Simulation summary

formula  space group  system  functional  calculated VBM–CBM gap [eV]
PdY₃Zn₂  P4/mmm, No. 123  -  HSE06  0.00
As₂Rb₃(110) slab  C2/c, No. 15  6.3 Å thick  HISS  0.00